First-principles data

Fe1 K1 Mo2 O8 in P-3m1, (10-10) surface plane, 9.8 Å slab | r2SCAN | E_vac − E_CBM: 4.69 eV
Ga2 Ge1 Rh2 in P-3m1 | MACE-MPA-0 (machine-learned potential) | minimum optical phonon frequency ω_min at the Γ point (imaginary modes negative): 102.5 cm^-1
Mg2PdZn5 in I4/mmm, neutral Mg vacancy, 32-atom cell | HSE06 | N(E) within ~0.4 eV of EF: 0.257 states/eV per atom
Mo1 Nb2 Zr1 in P4/mmm, (110) surface plane, 9.1 Å slab | HSE03 | N(E) within ~0.2 eV of EF: 0.766 states/eV per atom